Simulation summary

crystal	space group	theory	remark	enthalpy of formation [eV atom⁻¹]	lab value
Cs$_{3}$RbSe$_{2}$	Ibam	PBEsol	-	-1.08	-
Pb$_{2}$Mg$_{4}$SSe$_{5}$	P3m1	r2SCAN	-	-1.13	-
Ba2HfBiO6	R-3	rMS-RPBEl	-	-2.40	-
PbZn$_{2}$S$_{3}$	P3m1	r2SCAN	-	-0.74	-
Li$_{2}$MgBr$_{4}$	Cmmm	r2SCAN	-	-1.85	-
TlNbO$_{4}$	P2/c	vdW-DF2	doubtful: it includes the strain energy of another functional's geometry	-2.07	-
VIr$_{2}$Zn	P4/mmm	vdW-DF-cx	-	-0.45	-
TaPdHg$_{2}$	P4/mmm	PET-OMat-S (machine-learned potential)	-	0.34	-
Y$_{4}$SnGeSe$_{2}$	P2/m	r2SCAN	-	-1.54	-
ZrV$_{2}$Te$_{4}$	C2/m	BEEF-vdW	doubtful: it includes the strain energy of another functional's geometry	-0.44	-
CdSnP$_{2}$	P-4m2	BLYP	-	-0.13	CdSnP2 (I-42d): formation enthalpy -89.8 kJ/mol
Nb$_{3}$Pb$_{2}$	P4/mbm	r2SCAN	-	0.43	-
Sc3In3HfSe8	R-3m	MACE-MPA-0 (machine-learned potential)	-	-1.24	-
C$_{3}$H$_{5}$ClN$_{2}$Se	P2$_{1}$/c	LDA	doubtful: it includes the strain energy of another functional's geometry	-0.23	-
MgGe$_{2}$I$_{6}$	C2/m	MS-PBEl	doubtful: it includes the strain energy of another functional's geometry	-0.57	-
ZrSc$_{5}$Ru$_{8}$In$_{2}$	P2/m	optB86b-vdW	doubtful: it includes the strain energy of another functional's geometry	-0.44	-
SrLuF$_{5}$	Immm	PBEsol	-	-3.90	-
Ga$_{2}$SSe$_{2}$	Immm	PBEsol	-	-0.39	-
ZrTaAg$_{8}$	Cmmm	WC	doubtful: it includes the strain energy of another functional's geometry	0.08	-
FeCo$_{3}$Pt	P2$_{1}$/m	HSE06	doubtful: it includes the strain energy of another functional's geometry	-0.24	-
Mg6SnO8	Fm-3m	r2SCAN	-	-2.75	-
V$_{5}$CrMn$_{6}$	Immm	r2SCAN	-	-0.06	-
SrAlBi$_{2}$	P4/mmm	PBEsol	-	-0.32	-
Ag2Mo2O7	P-1	HSE06	-	-1.43	-